Calculated properties

Task: estimate the PBEsol ΔSCF on r²SCAN+rVV10 geometries result for a surface Al atom (bonded to 3 O, and to C of the adsorbate; 0.6 Å above the adsorbate-free surface's top heavy atom) beside reacted ZnMe2 (split into CH3Zn (on O) and CH3 (on Al)) on clean α-Al₂O₃(0001) slab (coverage = 0.73/nm2) (remark: its lab check passed, but had no case like this; its calibration, in a metal, may not carry over; other products may be lower).
Answer: Al 2p3/2 core-electron binding energy (CEBE) from the adsorbate-free substrate's vacuum level on a scale anchored to one measured line 77.26 eV